Computed values

## CoAu$_{2}$Ag [#12]
EAM (force field) results
lowest optical phonon at the zone centre (negative if imaginary): 76.06 cm⁻¹